Computed values

PtTe2 (P-3m1), (10-10) surface, 7.0 Å film by r2SCAN+SOC (remark: doubtful: it includes the strain energy of another functional's geometry) → γ_surf 0.40 J/m²
Bi2AuAgBa2 (11-20) (P-6m2), 7.5 Å thick layer by PBE → γ_surf 0.56 J/m²